Computed values

Q: What does optB88-vdW//rev-vdW-DF2 give for the reaction COOH* → COH* + O* on Rh(100) (remark: the same calculation in rev-vdW-DF2 missed its lab check)?
A: The activation barrier from the adsorbed reactant is 1.02 eV.

Task: estimate the RPBE//rev-vdW-DF2 result for Cl elimination from SiCl2N(C(CH3)(NCH(CH3)2))(CH(CH3)2)* on Ni/Si-terminated NiSi(010), lattice axes ordered b < a < c, yielding SiClN(C(CH3)(NCH(CH3)2))(CH(CH3)2)* + Cl* (remark: may include a sideways shift of the top layer, which this method favours).
Answer: activation barrier from the adsorbed reactant 0.21 eV

Q: What does rev-vdW-DF2 give for the reaction Cu(hfac)* → Cu(CF3C(O)CC(CF3)O)* + H* on Al/Cu-terminated η2-CuAl(001) (axes b < c < a) (hfac: hexafluoroacetylacetonate) (remark: this method missed its lab check; the barrier may be too low, as DFT didn't follow the whole path; a much lower path may exist)?
A: The activation barrier from the adsorbed reactant is 1.72 eV.

Q: What does optB88-vdW//rev-vdW-DF2 give for the reaction Ru(EtCp)(dmpd)* → Ru(CH3C(CH)CHC(CH2)CH3)(EtCp)* + H* on Ru(10-15) precovered with 5.9 CO per nm² (1.69 nm² cell, dmpd: 2,4-dimethylpentadienyl) (remark: the same calculation in rev-vdW-DF2 missed its lab check on clean surfaces' barriers; the barrier may be too high, as the path starts above the reactants' lowest state)?
A: The activation barrier from the adsorbed reactant is 0.18 eV and the energy of the transition state less that on the clean surface, both relative to the gas is 0.29 eV.

Q: What does RPBE//rev-vdW-DF2 give for the dissociation of adsorbed CH2CHCH into adsorbed C2H2 and CH2 on the Al-terminated Ni2Al3(10-11) surface?
A: The activation barrier from the adsorbed reactant is 1.29 eV.

Task: estimate the optB88-vdW//rev-vdW-DF2 result for the reaction C2H2* → 2 CH* on Al-terminated NiAl(100) (remark: the same calculation in rev-vdW-DF2 missed its lab check).
Answer: activation barrier from the adsorbed reactant 1.91 eV and energy of the transition state relative to the gas-phase reactant -1.24 eV

Q: What does rev-vdW-DF2 give for the bond scission of adsorbed CH2C that gives CHC* and H* on iridium (100) (remark: this method missed its lab check)?
A: The activation barrier from the adsorbed reactant is 0.41 eV.

Task: estimate the r2SCAN+rVV10//rev-vdW-DF2 result for the reaction Hf(HN(CH3)2)Cp(NH)* → HfCp(NH)* + HN(CH3)2* on Hf/N-terminated HfN(100) (remark: the same calculation in rev-vdW-DF2 missed its lab check).
Answer: activation barrier from the adsorbed reactant 0.07 eV

Task: estimate the optB88-vdW//rev-vdW-DF2 result for the elementary step Al(CH3)3* → Al(CH3)2* + CH3* on Mo(321) in the presence of 7.2 preadsorbed CH3 per nm² (A = 1.11 nm²) (remark: the same calculation in rev-vdW-DF2 missed its lab check on clean surfaces' barriers; it may split as it lands; the saddle has no imaginary mode on a rigid slab; the layer rearranges into a higher form than its reference, and a lower one may exist; the search may have missed a lower arrangement of the layer).
Answer: activation barrier from the adsorbed reactant 1.01 eV

Task: estimate the optB88-vdW//rev-vdW-DF2 result for Si(CH3)(CHCH2)* → SiCHCH2* + CH3* on the Al/Cu-terminated θ-CuAl2(101) surface (remark: the same calculation in rev-vdW-DF2 missed its lab check; the surface itself rearranges).
Answer: activation barrier from the adsorbed reactant 1.19 eV

Q: What does r2SCAN+rVV10//rev-vdW-DF2 give for the reaction Mo(N(CH3)2)4* → Mo(CH3NCH2)(N(CH3)2)3* + H* on Si-terminated tetragonal MoSi2(112) precovered with 6.1 Cl per nm² (A = 1.65 nm²) (remark: the same calculation in rev-vdW-DF2 missed its lab check on clean surfaces' barriers; the surface itself rearranges; includes a transfer of charge that depends on the cell, and is probably overstated; the layer rearranges into a higher form than its reference, and a lower one may exist; the search may have missed a lower arrangement of the layer; may include a further rebuilding of the surface)?
A: The activation barrier from the adsorbed reactant is 1.21 eV.

Q: What does RPBE//rev-vdW-DF2 give for the reaction HfCp2Cl* → HfCp2* + Cl* on Si-terminated HfSi(210) (axes b < c < a) (remark: the top lies below the separated reactants or products)?
A: The activation barrier from the adsorbed reactant is 0.35 eV.